Q: What does PBEsol on HSE06 geometries give for Pb on Hf's site in monoclinic HfO2 in P21/c (charge +1, spin 1/2, about C1 symmetry, nucleus: O with 3 Hf at 2.05 to 2.13 Å, 2.66 Å from the atom with the most spin)?
A: The isotropic hyperfine interaction with the oxygen-17 nucleus is -2.76 MHz, the ¹⁷O anisotropic hfi parameter (A∥ − a)/2 is -10.1 MHz and the integrated spin magnetization in the atom's Voronoi volume is 0.064 electrons.

Q: What does r²SCAN on HSE06 geometries give for a Hg_Al center in alpha-Al2O3 in #167 (charge 0, spin 1/2, about C1 symmetry, nucleus: O with 3 Al at 1.80 to 1.92 Å and 1 Hg at 2.09 Å, 2.83 Å from the atom with the most spin) (remark: in a test radical the isotropic part was over 25% off the all-electron value)?
A: The isotropic hyperfine interaction with the oxygen-17 nucleus is -4.00 MHz and the ¹⁷O anisotropic hfi parameter (A∥ − a)/2 is -7.38 MHz.